Computed values

| Compound | System | Theory | Remark | Smallest bonded Si–F distance [Å] | Longest Si–F bond length [Å] | Bond length between adsorbate Si and surface O [Å] | z coordinate relative to the highest non-hydrogen atom of the slab without adsorbate [Å] |
|---|---|---|---|---|---|---|---|
| aminated monoclinic HfO₂(001) (bridging NH₂: 3.8 nm⁻², bridging OH: 3.8 nm⁻²) | Si atom (bonded to 4 F, and to O of the surface) of intact adsorbed SiF4, coverage 0.95 per nm² | r²SCAN+rVV10 | the surface is metastable, as it has a lower form | 1.59 | 1.81 | 1.71 | 1.3 |